W2Mo2SiGe7 in I4mm
functional: DFT (PBEsol)
B0: 190 GPa

BeSe₂ in C2/m, No. 12
functional: PBEsol+D3(BJ)
remark: doubtful: it includes the strain energy of another functional's geometry
E_form: -0.22 eV/atom